Within HSE06-D3(BJ)//r2SCAN+rVV10, the ligand transfer Cl* + BBr3 → Br* + BClBr2, which hands Br to a top Mg atom (originally bonded to 5 Cl) on MgCl2(10-14) facet (simulation cell with a 1.56 nm² cross-section parallel to the surface) (remark: r2SCAN+rVV10 missed its lab check on barriers; a lower path may exist; the saddle may be that of another motion) is found to have an E(TS) − E(adsorbed state) of 1.37 eV, an energy of the TS referenced to the separated reactants of 0.53 eV, a reverse activation barrier relative to an intermediate of 1.24 eV and an effective activation energy Ea,eff (largest uphill climb from any state to a later one, desorption included) of 1.37 eV.
Within r2SCAN+rVV10, the etch step *NbCl3 + *Cl → NbCl4(g) (the Nb is an adatom, and takes Cl from the terrace) on Nb(110) with 3.3 Cl per nm² on its terrace (1.23 nm² cell) (remark: not checked against measurements; a higher saddle may lie on the way; the saddle may be that of another motion) is found to have an Ea of 0.50 eV and a barrier for the reverse step, starting from the adsorbed products of 0.31 eV.
Within HSE06-D3(BJ)//r2SCAN+rVV10, the etch step (*O)3Si(NH2) + HF(g) → (*O)3SiF + NH3(g) (HF replacing NH2) on α-cristobalite SiO2(101) with 4.9 NH2 per nm² (computational cell spanning 1.63 nm² in the surface plane) (remark: r2SCAN+rVV10 missed its lab check on barriers; the surface is metastable, as it has a lower form) is found to have an E_act (adsorbed reactants → TS) of 1.00 eV, a ΔE‡ measured from the separated reactants of 0.34 eV and a ΔE‡_rev (adsorbed products → TS) of 1.33 eV.
The ligand transfer F* + SiCl4 → Cl* + SiFCl3, which hands Cl to a top Mg atom (originally bonded to 5 F) on MgF2(110) facet (simulation cell with a 1.58 nm² cross-section parallel to the surface) was studied in HSE06-D3(BJ)//r2SCAN+rVV10 (remark: r2SCAN+rVV10 missed its lab check on barriers), where its E(TS) − E(adsorbed state) equals 0.71 eV, its energy of the TS referenced to the separated reactants equals -0.10 eV and its barrier for the reverse step, starting from the adsorbed products equals 0.37 eV.